formula; symmetry; system; theory; remark; result
cubic P4Sn3; No. 215; -; LDA; -; "elastic stiffness constant C44 43.52 GPa; ν_VRH 0.220; longitudinal acoustic velocity (polycrystalline average) 4.411 km s⁻¹; vt (polycrystal) 2.643 km s⁻¹; Debye characteristic temperature from elastic data 304.2 K"
rhombohedral Ga2Pt2ScZn2; No. 166; -; HSE12s; -; DOS near EF (about ±0.2 eV) 0.294 states/eV per atom
trigonal lithium hafnium chloride; No. 162; -; LDA; -; lowest optical phonon frequency at Γ (imaginary shown as negative) 90.62 cm^-1
tetragonal P2ScV2Zr; No. 107; -; PBEsol; -; heat of formation -1.19 eV atom⁻¹
KNaCdTe2; I-4m2; -; WC; without LO-TO splitting; highest phonon wavenumber at q = 0 (without LO–TO splitting) 223 cm^-1
hexagonal AuPrSi; No. 186; -; optPBE-vdW; -; heat of formation -0.83 eV atom⁻¹
monoclinic In3S6Sc2Y; No. 12; with the lattice vectors of YSc2In3Se6; r2SCAN; -; "average nearest-neighbor distance 2.828 Å; avg. NN distance at the S site (6 neighbors) 3.025 Å"
rhombohedral AsGa4InSb4; No. 160; -; AM05; doubtful: it includes the strain energy of another functional's geometry; heat of formation -0.13 eV atom⁻¹